DFT results

compound; symmetry; method; ρ_calc [g cm⁻³]; cohesion energy [eV per atom]; N(E_F) [per eV per atom]
Al2OsLi; P4/mmm; r²SCAN; 7.45; 4.62; 0.206